Computed values

SiO2/Si(001) (model 3), O atom (bonded to 2 Si at 1.63 to 1.66 Å with an angle of 145°; 2.5 Å from the defect's centre; 0.1 Å into the Si from the interface) at a regular Si-Si bond with added S (charge 0; 1.5 Å into the Si from the interface) in a stack by r2SCAN ΔSCF on HSE06 geometries (remark: atoms' shifts narrowly missed their lab check; one small model of the interface) -> core-level O 1s binding-energy shift (relative to the same atom without the defect) 0.43 eV
TiN(001)/m-HfO2(010)/TiN(001) (+3.7 O/nm²), O atom (bonded to 2 Ti at 1.80 to 2.65 Å and 1 Hf at 1.96 Å; bonded to the added Ti; 1.8 Å into the monoclinic HfO2(010) from the electrode's outer plane) at Ti on Hf's site (3.2 Å into the monoclinic HfO2(010) from the electrode's outer plane) in a stack by LAK ΔSCF on r2SCAN geometries (remark: atoms' shifts narrowly missed their lab check; one small model of the interface; the shift's zero is unsure by a few tenths of an eV) -> core-level O 1s binding-energy shift (relative to the mean line 3 to 5.5 Å from the metal in the monoclinic HfO2(010) without the defect) -1.05 eV